DFT results

- tetragonal barium titanate in P4mm, (100) biaxial strain, ε_∥ = +2.4%, ε_⊥ = 0: PBE+U lowest zone-center optical phonon frequency (negative if imaginary) -158.5 cm⁻¹
- Y2Pt2PSb in R3m: MACE-MPA-0 (machine-learned potential) lowest zone-center optical phonon frequency (negative if imaginary) 35.20 cm⁻¹
- InGaAsSb in P3m1: CHGNet 0.3.0 (machine-learned potential) lowest zone-center optical phonon frequency (negative if imaginary) 23.08 cm⁻¹
- ordered AlP₀.₅Sb₀.₅ in R3m, biaxial ε_∥ = +1%, (0001) plane: DFT-PBE lowest zone-center optical phonon frequency (negative if imaginary) 75.47 cm⁻¹
- V₃Nb₃CN₅ in Cm: PET-OMAD-S (machine-learned potential) lowest zone-center optical phonon frequency (negative if imaginary) 180.9 cm⁻¹
- GeSi₂ in P3̄m1: GFN1-xTB (tight binding) lowest zone-center optical phonon frequency (negative if imaginary) 60.67 cm⁻¹
- TiWCS in P-6m2: PET-OMat-S (machine-learned potential) lowest zone-center optical phonon frequency (negative if imaginary) 61.88 cm⁻¹
- BeSO₄ (beryllium sulfate) in F4̄3m: DFT-r2SCAN lowest zone-center optical phonon frequency (negative if imaginary) -144.3 cm⁻¹
- C11b Cr₂Al: DFT (LDA) lowest zone-center optical phonon frequency (negative if imaginary) 236.6 cm⁻¹
- YLi3 in Fm-3m: DFT-r2SCAN lowest zone-center optical phonon frequency (negative if imaginary) 226.9 cm⁻¹
- TaS₂ (tantalum disulfide), isolated sheet, in-plane ε_xx = ε_yy = +4%: DFT-r2SCAN lowest zone-center optical phonon frequency (negative if imaginary) 199.2 cm⁻¹
- ordered Sn₀.₂Si₀.₃Ge₀.₅ in I4̄m2: PET-MAD-S 1.6 (machine-learned potential) lowest zone-center optical phonon frequency (negative if imaginary) 47.66 cm⁻¹
- MoZr₂TiSi₈ in Amm2: PET-OMAD-S (machine-learned potential) lowest zone-center optical phonon frequency (negative if imaginary) 119.2 cm⁻¹
- Ba₃O₂Se in P3̄m1: SevenNet-0 (machine-learned potential) lowest zone-center optical phonon frequency (negative if imaginary) 45.06 cm⁻¹
- B20 iron monosilicide: DFT-PBE lowest zone-center optical phonon frequency (negative if imaginary) 206.9 cm⁻¹
- hcp palladium in P6₃/mmc: DFT-PBE lowest zone-center optical phonon frequency (negative if imaginary) 65.72 cm⁻¹